orthorhombic scandium digermanide (ScGe₂) (space group Cmcm) ((001) in-plane biaxial strain of -1%) was studied in HSE12s, where its atomic volume equals 18 Å3/atom.

orthorhombic Ag₂CdSe₂SiTe₂ (space group Fmm2) was studied in r2SCAN, where its E_f equals -0.3 eV/atom.

Within TPSS, trigonal CuH₆IrK₂ (space group P3̄m1) is found to have an atomic volume of 14 Å3/atom.

rhombohedral strontium orthovanadate (Sr₃V₂O₈) (space group R3̄m) ((0001) in-plane biaxial strain of -3.6%) was studied in r2SCAN, where its ε_zz (z normal to the (0001) plane) equals 2.388 %.

Within rVV10, monoclinic Co₂Ge₃Ni (space group C2/m) (remark: doubtful: it includes the strain energy of another functional's geometry) is found to have an E_f of 0.1 eV/atom.

tetragonal Al₅In₂P₇ (space group I4̄m2) was studied in r2SCAN (remark: without LO-TO splitting), where its ω_max(Γ) equals 467 cm-1.

Within HSE06, tetragonal Hg₃La₂Sr (space group P4/mmm) is found to have a calculated bandgap of 0.0 eV.

rhombohedral CsI₆Rb₂Y (space group R3) was studied in SOGGA (remark: doubtful), where its effective mass of electrons equals 3.17 m0.